First-principles data

[r²SCAN on HSE06 geometries] wurtzite ZnO, complex formed by Cu on the Zn site and a Zn vacancy, charge -2, spin 1/2, about Cs symmetry, nucleus: Zn with 4 O at 1.95 to 1.98 Å, 3.23 Å from the atom with the most spin, mean of 2 alike (remark: the isotropic part lacks core polarization): isotropic hyperfine coupling constant of ⁶⁷Zn = -1.37 MHz, axial hyperfine parameter b(⁶⁷Zn) (where A∥ = a + 2b) = 0.07 MHz
[DD-PBE0 on HSE06 geometries] ZnGaInO4 (P2/m), N on the O site, Ga and Zn ordered in rows, charge +1, spin 1, on the O site with 2 Ga and 2 Zn at a mean 1.99 Å, about Cs symmetry, nucleus: Zn with 3 O at 1.95 to 1.97 Å and 1 N at 2.04 Å, 2.04 Å from the atom with the most spin, mean of 2 alike (remark: this charge is never the stable one; the isotropic part lacks core polarization): isotropic hyperfine coupling constant of ⁶⁷Zn = -17.5 MHz, axial hyperfine parameter b(⁶⁷Zn) (where A∥ = a + 2b) = 4.02 MHz